Computed values

compound  space group  system  functional  remark  result
bare W(100)  -  one impact of a neutral 15 eV He atom, incident along the normal, on a line that passes 1.21 Å from W at the top and 1.58 Å from W at the top, slab at 0 K, depths below the host's highest atom, negative above it  r2SCAN molecular dynamics  one trajectory, not a mean  ΔE_pot(t = 0.5 fs) 0.05 eV; ΔE_pot(t = 2.9 fs) 0.19 eV; ΔE_pot(t = 5.4 fs) 0.55 eV; ΔE_pot(t = 7.8 fs) 1.63 eV; ΔE_pot(t = 10.5 fs) 5.79 eV; ΔE_pot(t = 14 fs) 9.42 eV
bare Co(0001) surface  -  bis(cyclopentadienyl)dihydridomolybdenum adsorbed, surface cell area 0.84 nm²  r2SCAN+rVV10  crowded by its periodic images; the adsorbed molecule has a nearly broken bond  minimum Mo(molecule)–Co(surface) distance 2.54 angstrom; minimum C(molecule)–Co(surface) distance 2.06 angstrom; maximum relative elongation of the molecule's Mo–C bonds on adsorption 74 %; sum of the Bader net atomic charges over the adsorbed molecule -0.72 e
α-cristobalite SiO2(101) with 4.9 single silanols per nm²  -  reaction O-SiMe3* + AlCl3 → O-AlCl2* + SiMe3Cl (inhibitor's displacement; following O-H* + SiMe3(NMe2) → O-SiMe3* + HNMe2; the grafted Si is bonded to one O of the surface), 1.63 nm² cell  transition-state theory on ωB97M-V//r2SCAN+rVV10 with a CCSD(T) cluster correction  not checked against measurements; a higher saddle may lie on the way; other bonds change too  lg(r/s⁻¹) per free surface site, gas → TS, 1 Torr, 400 °C 1.0; log10 of the rate constant in s⁻¹ from the adsorbed state at 100 °C -7.1; log10 of the rate constant in s⁻¹ from the adsorbed state at 200 °C -3.0; log10 of the rate constant in s⁻¹ from the adsorbed state at 300 °C -0.4; log10 of the rate constant in s⁻¹ from the adsorbed state at 400 °C 1.5
1T-PtS₂ monolayer, free-standing, with one top-side S point vacancy and one Pd atom  -  adsorption from the upper side, 47 sheet atoms per supercell  HSE06+rVV10 on r2SCAN+rVV10 geometries  -  highest occupied level relative to vacuum on the atom side -6.74 eV; lowest unoccupied level relative to vacuum on the atom side -4.31 eV
+2 charge state of the peroxide created when holes self-trap in amorphous InGaZnO₄ with its density lowered to 5.53 g/cm³  -  Fermi level at the conduction band minimum, against the perfect film  r2SCAN  a learned potential made the glass; not checked against measurements, and a related check on crystals missed  standard deviation over sites at the top of the valence band of the formation energy (charge +2) 0.35 eV
MoH(EtCp)2 adsorbed on Mo(110)  -  -  optB88-vdW//rev-vdW-DF2  the same calculation in rev-vdW-DF2 missed its lab check  formation energy relative to Mo(s), CH₄(g) and H₂(g) 9.80 eV
gaseous SiF(OH)⁻  -  doublet, anion of: fluoro(hydroxo)silicon  ωB97X-D3(BJ)  more diffuse functions might bind the anion more; the ion is at best metastable  mode 1 harmonic frequency (6 modes sorted low to high) 116 1/cm; mode 2 harmonic frequency (6 modes sorted low to high) 328 1/cm; mode 3 harmonic frequency (6 modes sorted low to high) 635 1/cm; mode 4 harmonic frequency (6 modes sorted low to high) 697 1/cm; mode 5 harmonic frequency (6 modes sorted low to high) 846 1/cm; mode 6 harmonic frequency (6 modes sorted low to high) 3872 1/cm
F-covered Re(0001) (8.6 F atoms per nm² on the terrace)  -  etch step *ReF3 + *F → ReF4(g) (the Re is an adatom, and takes F from the terrace), 1.05 nm² supercell  transition-state theory on RPBE//r2SCAN+rVV10  not checked against measurements; the products lie above the transition state  log10 of the barrier-crossing rate constant in s⁻¹ at 25 °C 6.4; log10 of the barrier-crossing rate constant in s⁻¹ at 250 °C 9.2; log10 of the barrier-crossing rate constant in s⁻¹ at 600 °C 10.7
dizirconium silicide  I4/mcm  off-center O on the Si site  RPBE  not checked against measurements  formation energy above that of the most favorable O site, at the Zr-rich extreme where the formation energy of a native defect falls to zero 0.11 eV; formation energy above that of the most favorable O site, at the Si-rich extreme where the formation energy of a native defect falls to zero 3.78 eV; ΔEf relative to the most stable O site (midpoint chemical potentials) 1.95 eV
platinum dialuminide  Fm3̄m  V_Al–Cl complex, Cl neighboring 4 Pt and 6 Al, vacancy creation included, reference states: Cl₂(g) for added Cl, elemental aluminum for removed Al  r2SCAN  not checked against measurements  energy of solution ΔE_sol (ZPE not included) 2.18 eV; heat of solution with zero-point correction 2.19 eV
gas-phase dissociation GaH3(NCMe)⁺ → GaH3 + MeCN⁺  -  NCMe: acetonitrile  ωB97M-V//ωB97X-D3(BJ)  not checked against measurements  dissociation energy (T = 0 K) 3.75 eV
amorphous indium gallium zinc oxide with an atomic ratio of In:Ga:Zn = 3:2:1  -  O atom (bonded to 2 In and 1 Ga; 2.31 Å from the defect) at an O vacancy holding one H (charge -1; as H on metal; the missing O was bonded to 3 In and 1 Ga; nearest metals Ga at 1.6 Å, In at 1.7 Å, In at 2.3 Å, In at 2.5 Å and Ga at 3.7 Å)  r2SCAN  not checked against measurements; a learned potential made the glass; it may ionize in a larger cell; metals trap two of the electrons, and in HSE06 such forms are almost never as stable as charge +1; without the cell's charged background, about 0.2 eV higher per unit of positive charge; with the core hole its sign may differ  initial-state O 1s core-level shift (CLS) from the mean O binding energy in the defect-free film 0.10 eV; O 1s binding energy shift in the initial-state approximation, relative to the same atom without the defect -0.36 eV
elementary step Mo(NH₃)(OH)* → Mo(H₂O)(NH₂)* on β-Mo₂N(001) with Mo/N termination  -  -  optB88-vdW//rev-vdW-DF2  this method puts whole depositions too far uphill  reaction energy with each species adsorbed separately 0.38 eV
pseudomorphic vanadium on rhodium (110)  -  -  rev-vdW-DF2  the same calculation in r2SCAN+rVV10 missed its lab check on wetting; the program warned about an electronic state  −E_ads per atom for the first monolayer, relative to free atoms (positive = bound) 6.25 eV
amorphous In-Ga-Zn oxide (In:Ga:Zn = 2:1:2)  -  O atom (bonded to 1 In and 3 Zn; 3.66 Å from the defect) at an O vacancy holding one H (charge +1; as H on metal; the missing O was bonded to 2 In and 2 Zn; nearest metals In at 2.1 Å, In at 2.3 Å, Zn at 2.5 Å, Zn at 3.1 Å and In at 3.7 Å)  HSE06 on r2SCAN geometries  such values missed their lab check; a learned potential made the glass; the sign means little, as η is near 1  ¹⁷O quadrupole coupling C_Q (eQV_zz/h) 2.23 MHz
bare RuAl(110)  -  Ti atom (in Cl3Ti; bonded to 3 Cl, and to Ru and 2 Al of the surface) of reacted TiCl4 (split into Cl3Ti (on Al and Ru) and Cl (on Al and Ru)), coverage 1.00 per nm²  RPBE ΔSCF on r2SCAN+rVV10 geometries  not checked against measurements; other products may be lower; less sure for a transition metal in a compound  EB(Ti 2p3/2) + Φ(adsorbate-free surface) − EB(Ti 2p3/2 of Ti bonded to 4 Cl in gas-phase TiCl₄) -5.38 eV
otherwise H-saturated Si(001)(2×1)  -  reaction SiH2Cl* + H* → SiH2* + HCl(g) (elimination from an adsorbed fragment; the group's Cl leaves with the other site's H) at the two atoms of one dimer (Ge-SiH2Cl and Ge-H), 2.36 nm² supercell  transition-state theory on ωB97M-V//r2SCAN+rVV10  not checked against measurements; a lower path may exist  log k (base 10, s⁻¹) relative to the beginning of the reaction pathway, T = 400 °C -9.2; log k (base 10, s⁻¹) relative to the beginning of the reaction pathway, T = 600 °C -4.0; log k (base 10, s⁻¹) relative to the beginning of the reaction pathway, T = 800 °C -0.7; log k (base 10, s⁻¹) relative to the beginning of the reaction pathway, T = 1000 °C 1.6
gaseous Zn(NEt2)⁺  -  triplet, cation of: (diethylamido)zinc  PBE0-D3(BJ)//ωB97X-D3(BJ)  the singlet is spin-contaminated, so the true gap is probably about twice this; the ion is at best metastable  singlet–triplet electronic energy gap (ES − ET) 0.06 eV
monoclinic hafnium(IV) oxide  -  H–Zr defect pair (Hᵢ–Zr_Hf), in the q = +1 charge state  r2SCAN  -  Bader atomic charge at a single Hf site (distance to defect centre: 2.9 Å) 2.66 e; Bader atomic charge at a single O site (distance to defect centre: 3.1 Å) -1.35 e; Bader atomic charge at a single Hf site (distance to defect centre: 3.3 Å) 2.65 e; Bader atomic charge at a single O site (distance to defect centre: 3.3 Å) -1.36 e; average net Bader charge of 2 oxygen atoms at a distance of 3.4 Å from the defect centre -1.35 e; Bader atomic charge at a single O site (distance to defect centre: 3.7 Å) -1.30 e
4H-carborundum  -  O–F defect pair (Oᵢ–Fᵢ), 4H polytype, charge 0, spin 1/2, about Cs symmetry, nucleus: Si with 4 C at 1.88 to 1.91 Å, 4.6 Å from the atom with the most spin  HSE06  this charge is never the stable one  Voronoi spin population of the atom 0.024 electrons; net s-electron spin within the atom's projector augmented-wave sphere 0.003 electrons; p-orbital spin population in the atom's PAW sphere 0.013 electrons; d-orbital spin population in the atom's PAW sphere 0.002 electrons
P21/c monoclinic phase of Hf₀.₅Zr₀.₅O₂ with Ti dopants occupying 12.5% of cation sites  -  in-plane lattice fixed to the polar phase's (001) plane at +2% biaxial strain, most stable orientation of this phase, one Hf₁₄Zr₁₄Ti₄O₆₄ special quasirandom structure  r2SCAN+rVV10  -  density 7.578 g/cc; effective phonon frequency of the polar modes 336 1/cm
rock-salt ZrN  Fm-3m  B migration by the interstitial mechanism, path: the lowest for long-range travel  r2SCAN  a rival form or path lies close; not checked against measurements  lowest eigenvalue of the saddle-point elastic dipole tensor relative to the orientation-averaged ground state (positive for lattice expansion) -10.6 eV; ΔP2 (ΔP1 ≤ ΔP2 ≤ ΔP3), principal values of the saddle-point elastic dipole minus the orientation-averaged ground-state dipole, positive = expansive -1.3 eV; max. principal value of the migration dipole tensor, transition state minus orientational average of the ground state (> 0 for expansion) 9.9 eV
gas-phase reaction MoOF4 + Si(OH)(CH3)(OSiH3)2 → MoO(OSi(CH3)(OSiH3)2)F3 + HF  -  second reactant: a molecular model of a silanol beside a methyl; surface modeled: a low-k organosilicate  transition-state theory with Eckart tunneling on PW6B95-D3(BJ)//ωB97X-D3(BJ) (ωB97X-V for some structures)  not checked against measurements  common logarithm of the high-pressure limiting rate coefficient in cm³ molecule⁻¹ s⁻¹ at 100 °C -16.1; common logarithm of the high-pressure limiting rate coefficient in cm³ molecule⁻¹ s⁻¹ at 200 °C -16.1; common logarithm of the high-pressure limiting rate coefficient in cm³ molecule⁻¹ s⁻¹ at 300 °C -16.1; common logarithm of the high-pressure limiting rate coefficient in cm³ molecule⁻¹ s⁻¹ at 400 °C -16.0
amorphous SiC:H dielectric whose H atomic fraction is 42% (represented by Si₄₀C₄₄H₆₀)  -  reaction Si-C + NH3 → Si-NH2 + H-C of one molecule with one Si-C bond, at one 1.91 Å bond picked for a low transition state and for a low product, with the attacked Si bonded to 1 H and 3 C, and the leaving C to 1 H and 3 Si at angles of 101°, 103° and 131° to the bond  PBE0-D3(BJ) on r2SCAN+rVV10 geometries  not checked against measurements; the glass is a bond-switching model  energy of the pre-reaction complex relative to the gas-phase molecule and the bare glass 0.01 eV
hydroxylated monoclinic ZrO2(-111), with 4.5 bridging OH per nm²  -  surface O atom (bonded to H, O and Zr; donating an H bond to F; 0.2 Å above the adsorbate-free surface's top heavy atom) beside reacted F2 (split into 2 × F (on Zr)), coverage 0.75 per nm²  r2SCAN on r2SCAN+rVV10 geometries  other products may be lower  ground-state q_Bader(O) -0.71 e
gas-phase dissociative ionization e⁻ + GaMe(AsH3) → Ga(AsH3) + CH3⁺ + 2 e⁻  -  -  r2SCAN-D4//ωB97X-D3(BJ)  not checked against measurements  thermochemical reaction threshold ΔE(0 K) 12.49 eV
elemental silicon  -  Os interstitial (Osᵢ), charge 0, spin 1, about Td symmetry, nucleus: Si with 4 Si at 2.35 to 2.36 Å, 8.17 Å from the atom with the most spin, mean of 12 alike  HSE06  the isotropic part lacks core polarization  ²⁹Si principal hyperfine coupling constant (smallest in magnitude) -1.23 MHz; middle principal silicon-29 HFC value by magnitude -1.24 MHz; largest-magnitude principal value of the ²⁹Si hyperfine tensor -1.74 MHz
ruthenium monosilicide  Pm3̄m  V_Si–Cl complex, Cl neighboring 8 Ru and 6 Si, vacancy creation included, reference states: Cl₂(g) for added Cl, elemental silicon for removed Si  RPBE on rescaled r2SCAN geometries  not checked against measurements  energy of solution ΔE_sol (ZPE not included) 4.17 eV; solution energy with zero-point vibrational energy (ZPVE) evaluated at the r2SCAN level 4.19 eV
bare Ru(0001) surface  -  reaction Hf(NEtMe)4 → C12H31HfN4* + H* (by C-H scission; Hf(NEtMe)4 = tetrakis(ethylmethylamido)hafnium), surface cell area 1.01 nm²  RPBE//r2SCAN+rVV10  r2SCAN+rVV10 missed its lab check on barriers; crowded by its periodic images  activation barrier from the adsorbed state 0.55 eV; apparent barrier (transition state vs. separated reactants) 1.43 eV
Si₂₇C₁₈O₄₅H₅₄ model of organosilicate glass (SiCOH) with a methyl-to-silicon ratio of 2:3  -  one N2 molecule, one amorphous cell, at the diffusion path's bottleneck, nearest atom 1.83 Å from its center in the gas-free matrix, minimum penetrant–matrix distance N–H 2.52 Å  r2SCAN+rVV10  not checked against measurements; the glass is a bond-switching model; one of the path's saddles is unconfirmed, so the barrier may be too low; the top is approximate, as no saddle converged  Ea for permeation (highest transition state on the easiest route through the glass vs. the free gas) 0.24 eV; diffusion energy barrier ΔE_diff (top of the easiest pathway through the glass, with the lowest-energy site as zero) 0.50 eV; zero-point energy (ZPE) correction to the energy barrier for permeation 0.03 eV
gas-phase reaction AlEt3(thf) → AlEt3 + THF  -  thf: tetrahydrofuran  a collision-limit estimate on ωB97M(2)//PBE0-D3(BJ)  not checked against measurements  upper limit of log10 k∞ (k∞ in s⁻¹) at 200 °C 8.3; upper limit of log10 k∞ (k∞ in s⁻¹) at 300 °C 10.1; upper limit of log10 k∞ (k∞ in s⁻¹) at 400 °C 11.4
the reaction CH3NCH2* → CH3NCH* + H* on Si/Ti-terminated C54-TiSi2(131) (axes a < b < c)  -  -  optB88-vdW//rev-vdW-DF2  the same calculation in rev-vdW-DF2 missed its lab check  barrier height from the adsorbed reactant to the transition state 0.66 eV; Ea,app (from the gas-phase reactant) -1.56 eV